Calculations on a single Mn adatom on free-standing pristine monolayer h-BN under 6% biaxial tensile strain with RPBE on r2SCAN+rVV10 geometries (remark: not checked against measurements; assumes that the spin changes freely) yield an Eb for penetration through the sheet, from the landing site of 3.48 eV.
With r2SCAN + T-matrix and Boltzmann transport, we obtain for a substitutional S dopant in Ge-I (charge state +2, free-carrier scattering neglected) (remark: this method missed its lab check on dopants that give free carriers) a lattice thermal conductivity at room temperature for a defect concentration of 1 × 10¹⁷ cm⁻³ of 60.4 W m⁻¹ K⁻¹, a κph (T = 300 K, n_def = 1 × 10¹⁸ cm⁻³) of 60.1 W m⁻¹ K⁻¹, a κ_lat(300 K) at a defect concentration of 1×10¹⁹ cm⁻³ of 58.1 W m⁻¹ K⁻¹, a κL at room temperature with 1 × 10²⁰ defects/cm³ of 45.7 W m⁻¹ K⁻¹ and a lattice thermal conductivity (LTC) with 1 × 10^21 defects/cm^3 at room temperature of 21.8 W m⁻¹ K⁻¹.